According to MACE-MPA-0 (machine-learned potential), LuCa2SbO6 (C2/m, monoclinic) has a compression modulus of 136 GPa.
At the HSE06+D3 level, TeI4 (I41/amd) (-2.4% biaxial strain in the (001) plane) (remark: doubtful: the step to a band edge, which was taken from another method's bands, may not hold here) shows a computed band-gap energy of 2.37 eV.